DFT results

optB88-vdW run on Cu1 Ge2 La2 Pd1 in P-6m2, No. 187, (11-20)-oriented surface, 8.6 Å thick film finished: average DOS within approximately ±0.2 eV of the Fermi level = 0.849 states/eV per atom
DFT-HSE06 run on Co2 Mo1 Rh1 in P3m1, No. 156, (11-20)-oriented surface, 8.0 Å thick film finished: workfunction = 4.11 eV
DFT-r2SCAN run on Cr1 Rh2 Te4 in C2/m, No. 12, (110)-oriented surface, 3.8 Å thick film finished: average DOS within approximately ±0.2 eV of the Fermi level = 0.515 states/eV per atom, degree of spin polarisation around EF = 16.68 %, largest on-site spin moment = 3.763 μ_B
DFT-PBEsol run on Co3 W1 in I4/mmm, No. 139 finished: average DOS within approximately ±0.2 eV of the Fermi level = 1.012 states/eV per atom, degree of spin polarisation around EF = 3.91 %, largest on-site spin moment = 0.176 μ_B